Formula & Symmetry & Theory & Result \\
\hline
Y3Te2Se2 & #12 & r²SCAN+rVV10 & crystallographic density D_x 5.51 g/cm³; energy relative to competing phases 6 meV atom⁻¹; E_coh per atom 5.28 eV/atom; DOS at E_F 0.28 per eV per atom \\
Ti2VO5 & #63 & r²SCAN+U & average volume per atom 12 Å^3/atom \\